Calculated properties

According to rev-vdW-DF2, atomic oxygen adsorbed on iridium (111) with oxygen preadsorbed at 5.8 atoms/nm² (periodic surface cell of 1.03 square nanometres) has a closest O(ads)–Ir(surf) contact of 2.01 Å.